crystal, symmetry, system, method, result
alpha-Al₂O₃, -, "Nb_Al, charge 0, spin 1, about C3 symmetry, nucleus: Al with 6 O at 1.82 to 1.99 Å, 3.24 Å from the atom with the most spin, mean of 3 alike", HSE06, aluminum-27 nuclear quadrupole coupling eQV_zz/h -3.52 MHz; η_EFG 0.87; N↑ − N↓ in the atom's Voronoi cell 0.005 electrons; integrated s spin density inside the atomic PAW sphere 0.002 electrons; PAW-sphere p spin population of the atom 0.001 electrons; d-orbital spin population in the atom's PAW sphere 0.001 electrons
wurtzite AlN, "P6₃mc, hexagonal", "(Vac_N–Hf_Al) defect complex, charge -1, spin 1/2, about C1 symmetry, nucleus: Al with 4 N at 1.87 to 1.90 Å, 5.3 Å from the atom with the most spin", DD-PBE0 on HSE06 geometries, aluminum-27 nuclear quadrupole coupling eQV_zz/h -2.43 MHz; N↑ − N↓ in the atom's Voronoi cell 0.010 electrons